Formula & Space group & Case & Theory & Remark & Result \\
\hline
zinc-blende AlAs & - & O$_{As}$-V$_{Al}$ pair, charge -2, atom: Al with 1 O at 1.91 Å and 3 As at 2.48 to 2.52 Å, 1.9 Å from the defect & DFT-r2SCAN & - & Al Bader charge q (ground state) 2.09 e; Al Bader charge variation ΔQ with respect to the perfect lattice 0.10 e \\
monoclinic Ga$_2$O$_3$ & - & Rh$_{Ga}$ center, Ga sublattice position coordinated by 6 O atoms, mean separation 2.00 Å, total spin magnetization 1 μB (charge state +1), 0 μB (charge state 0) & HISS & such values missed their lab check & FWHM at 0 K of the luminescence from electron capture by a centre of charge +1 0.55 eV \\
product complex of the vapor-phase ligand redistribution InCl$_3$ + SiH$_2$I$_2$ → InCl$_2$I + SiH$_2$ClI & - & multiplicity = 1 & r²SCAN-D4//ωB97X-D3(BJ) & not checked against measurements & enthalpy relative to the separated reactants at 298 K -76.8 kJ/mol \\
wurtzite GaN & P6$_3$mc, No. 186 & Os$_{Ga}$ center, spin-1/2 center with charge +2, near-Cs symmetry & PBEsol on HSE06 geometries & - & net spin magnetization summed over all Ga sites 0.10 electrons; net spin magnetization summed over all N sites 0.35 electrons; net spin magnetization summed over all Os sites 0.55 electrons \\
corundum (Al$_2$O$_3$) & - & Ni$_{i}$ center, charge +1, spin 1/2, about Ci symmetry, nucleus: Al with 6 O at 1.84 to 1.99 Å, 3.68 Å from the atom with the most spin, mean of 2 alike & DFT-HSE06 & the sign means little, as η is near 1 & aluminum-27 nuclear quadrupole coupling eQV_zz/h 2.19 MHz; asymmetry of the EFG tensor 0.91 \\
wurtzite-type Zn$_{0.67}$Mg$_{0.33}$O substituted with sodium on 8.33% of the cation sites and compensating oxygen vacancies on 4.17% of the oxygen sites & - & no applied stress, one SQS realization with cell contents Zn$_{28}$Mg$_{16}$Na$_4$O$_{46}$ & DFT-HSE06 & not checked against measurements & static dielectric constant perpendicular to c at fixed strain 6.97; c-axis static dielectric constant, strain-clamped 7.86 \\
bare rutile GeO2(110) & - & ordered monolayer of the sulfonic acid C18H38O3S (R-SO3H → RSO3* + H*, R = octadecyl, H* on a surface anion), 4.2 molecules per nm², 3 per cell & r²SCAN+rVV10 on rev-vdW-DF2 geometries & this kind of calculation missed its lab check; sensitive to the slab's thickness; such changes were mostly too negative; not every molecule is bonded to the surface; protons moved, so the layer isn't quite the equation's product & work function change upon coating (vacuum level shift, no band bending) -2.26 eV \\
bare C54-phase TiSi$_2$(001) & - & C atom (in CH3AlCl2; bonded to 3 H and Al, and to Ti of the surface) of reacted AlMeCl2 (inserted into a surface bond), surface coverage 0.64 nm⁻² & RPBE ΔSCF on r²SCAN+rVV10 geometries & not checked against measurements; the thin slab distorts; the surface is metastable, as it has a lower form; other products may be lower & core-level C 1s binding-energy shift (relative to C bonded to 3 H and Al in gaseous AlMeCl2, after adding the adsorbate-free surface's work function) -2.64 eV \\
In-Zn-O in the amorphous phase (In:Zn at. ratio 2:1) & - & O atom (bonded to 2 In and 2 Zn; 2.62 Å from the defect) at interstitial H (charge -1; as H on metal; nearest metals Zn at 1.9 Å, In at 2.0 Å, Zn at 2.1 Å, Zn at 2.8 Å and In at 3.3 Å) & HSE06 on r²SCAN geometries & such values missed their lab check; a learned potential made the glass; usually not the lowest form at this charge & C_Q(¹⁷O) 2.64 MHz \\
amorphous 1:3:6 indium-gallium-zinc oxide & - & O atom (neighbours Ga at 1.82 Å (which has 4 O), Zn at 1.93 Å (4 O), Zn at 1.93 Å (5 O)), pristine, quenched model 6, 1 eV broadening, energies calibrated against the measured ZnO peak & r²SCAN with a full core hole & not checked against measurements; a learned potential made the glass & O K-edge XAS peak cross-section (1st of 3 peaks) 1.19 Mb; σ$_{peak}$ (O K-edge, 2nd of 3 peaks) 0.73 Mb; O K-edge absorption cross section at the 3rd of 3 peaks 0.46 Mb \\
wurtzite BeO & - & Sc$_{Be}$ center, each chemical potential set to the energy per atom of the pure element & DFT-HSE06 & a hybrid suits this metal reservoir poorly; not checked against measurements & formation energy in the -3 charge state with the Fermi level at the valence band maximum 29.92 eV \\
amorphous 5:1:6 indium-gallium-zinc oxide & - & O atom (bonded to 2 In and 1 Zn; to 2 In and 2 Zn without the defect; 1.68 Å from the defect) at interstitial H (charge +1; as a hydroxyl; nearest metals Zn at 2.4 Å, In at 2.5 Å, In at 2.6 Å, In at 2.7 Å and In at 3.0 Å) & DFT-r2SCAN & such values missed their lab check; a learned potential made the glass; the structure isn't a minimum in HSE06 & C_Q(¹⁷O) 2.47 MHz; asymmetry η$_Q$ of the quadrupole coupling tensor 0.63 \\
beta-Si$_3$N$_4$ & - & Ir$_{Si}$ center, charge 0, spin 1/2, about Cs symmetry, nucleus: N with 3 Si at 1.72 Å, 4.41 Å from the atom with the most spin & r²SCAN on HSE06 geometries & in a test radical the isotropic part was over 25% off the all-electron value & isotropic part of the nitrogen-14 hyperfine tensor 4.41 MHz; ¹⁴N anisotropic hyperfine constant b (A∥ = a + 2b) 0.95 MHz \\
Ir(111) surface with a 1/4 ML (2×2) oxygen overlayer in fcc hollow sites & - & C atom (bonded to 3 C and Ir) of intact adsorbed (1,5-cyclooctadiene)(ethylcyclopentadienyl)iridium, surface coverage 0.98 nm⁻² & r²SCAN ΔSCF on r²SCAN+rVV10 geometries & not checked against measurements & core-level C 1s binding-energy shift (relative to C bonded to 3 C and Ir in gaseous Ir(EtCp)(cod), after adding the adsorbate-free surface's work function) 0.57 eV; initial-state part of the C 1s shift (relative to C bonded to 3 C and Ir in gaseous Ir(EtCp)(cod), after adding the adsorbate-free surface's work function) 2.17 eV; final-state (screening) part of the C 1s shift (relative to C bonded to 3 C and Ir in gaseous Ir(EtCp)(cod), after adding the adsorbate-free surface's work function) -1.60 eV \\
a single Zr adatom on Au(100) & - & - & r²SCAN+rVV10 & the adatom is metastable, as it's lower once it enters or rearranges the surface & d(ad–Au), shortest, most stable site 2.63 Å; adatom height at the lowest-energy site, relative to the outermost atom of the clean surface 1.24 Å; Bader charge at the preferred adsorption site 1.71 e; absolute Hirshfeld spin moment of the adatom at its most stable site 0.00 μ_B \\
aqueous reaction ZrF$_3$-OSi(OH)$_3$ + HF (Zr–O cleavage, Zr silicate cluster model) & - & 3 additional explicit H₂O, etchant at 1 mol L⁻¹, path starting with binding of the new group at the metal center & ωB97M-V/SMD//B3LYP-D4 & this method missed its lab check; includes the metal's uptake of water; the metal may hold too few waters; forms with a further bridge, which can be much lower, were left out & Gibbs free energy of association of the separated reactants into the reactant complex at 25 °C -67.0 kJ/mol; Gibbs free energy difference ΔG at 25 °C of transition state 1 (Zr-F formation accompanied by H transfer) with respect to the sum of the isolated reactants -36.0 kJ/mol; free energy of intermediate 1 (bond not yet cleaved, new ligand other than water bound to the metal) at 25 °C with respect to the separated reactants -75.9 kJ/mol; ΔG‡(TS2, H transfer) measured from the separated reactants at 25 °C -75.5 kJ/mol; G$_{rel}$ of intermediate 2 after coordination of a new non-water ligand to the metal and before bond cleavage (25 °C, reference: separated reactants) -79.8 kJ/mol; Gibbs free energy change from the isolated reactants to transition state 3 (zirconium–oxygen bond scission) at 25 °C -58.7 kJ/mol \\
monoclinic HfO2 & P21/c & Ta on Hf's site next to interstitial H, charge -1, spin 1/2, about C1 symmetry, nucleus: Ta with 1 H at 1.79 Å and 7 O at 2.07 to 2.31 Å, part of the defect and with the most spin & DD-PBE0 on HSE06 geometries & transition-metal guests' couplings missed their lab check; the orbital term is left out, and may be large; the isotropic part lacks core polarization & tantalum-181 axial hyperfine constant (A∥ − a)/2 -70.3 MHz \\
amorphous 3:1:1 indium-gallium-zinc oxide & - & In atom (bonded to 6 O; 3.74 Å from the defect) at an O vacancy with one H 3.6 Å away (charge -1; as H on metal; the missing O was bonded to 3 In; the metals nearest to the vacant site are Ga at 1.7 Å, In at 1.7 Å, In at 2.3 Å, In at 3.1 Å and In at 3.1 Å) & DFT-r2SCAN & such values missed their lab check, which had only other elements; a learned potential made the glass; it may ionize in a larger cell; metals trap two of the electrons, and in HSE06 such forms are almost never as stable as charge +1 & nuclear quadrupole interaction constant C_Q(¹¹⁵In) -213 MHz; asymmetry η$_Q$ of the quadrupole coupling tensor 0.72 \\
clean Ge(111)-2×2 adatom surface & - & reaction GeH3CH3(g) → GeH2CH3* + H* (dissociative adsorption; GeH2CH3 goes to the Ge rest atom and H to the Ge adatom) at an adatom and the nearest rest atom (bare Ge and bare Ge), surface supercell of 1.66 nm² & rev-vdW-DF2//r²SCAN+rVV10 & not checked against measurements & adsorption energy before reaction (negative if bound) -0.29 eV; reaction energy from separated reactants to product -0.77 eV \\
Nb & Im-3m, No. 229 & free-standing (110) slab, 0.7 nm thick,, slab of 3 atomic layers, ordered H adlayer (6.4 atoms/nm²) on the top surface & RPBE on rescaled r²SCAN geometries & this method missed its lab check on elements' work functions & average work function of the top and bottom surfaces 4.27 eV \\
fragmentation of surface-bound Al(CH$_3$)$_2$Cl into Al(CH$_3$)Cl and CH$_3$ adsorbates on Al-terminated Al$_3$Ta(110) after preadsorption of 15.1 × 10¹⁴ F atoms/cm² & - & A = 1.4 nm² & rev-vdW-DF2 & this method missed its lab check on clean surfaces' barriers; the layer has a lower arrangement that the search missed; the saddle has no imaginary mode on a rigid slab; the surface itself rearranges; counts from the reactant's rearranged layer; the search may have missed a lower arrangement of the layer; may include a further rebuilding of the surface; it binds differently on the clean surface; the clean surface's value is doubtful & E$_{TS}$(covered) − E$_{TS}$(clean), both relative to the gas phase 1.24 eV \\
H$_2$O* → OH* + H* on ethylbenzene-precovered Mo(110) (1.7 molecules/nm²) & - & 1.75 nm² cell, PhEt: ethylbenzene & RPBE//rev-vdW-DF2 & the search may have missed a lower arrangement of the layer & forward barrier E$_a$,fwd, referenced to the adsorbed reactant 0.75 eV; reverse activation barrier from the separately adsorbed products 1.77 eV \\
RuAl & Pm-3m & Ge migration by the vacancy mechanism, starting from Ge on Ru's site and a vacancy of Ru, whose lowest pair has Ge moved to Al's site, rich limits set by the pure elements or spontaneous vacancies, ignoring other compounds & optB86b-vdW on r²SCAN geometries & the same calculation in r2SCAN missed its lab check; an upper bound; diffusion in real samples may be far faster & diffusion activation energy at the equilibrium vacancy concentration under Ru-rich conditions 3.43 eV; diffusion activation energy at the equilibrium vacancy concentration under Al-rich conditions 2.17 eV \\
cleavage of CH$_2$CHC* into CHCHC* + H* on a D0₂₃ ZrAl$_3$(110) slab terminated by Al & - & - & RPBE//rev-vdW-DF2 & not checked against measurements & energy change of the surface reaction, each species adsorbed on its own 0.16 eV \\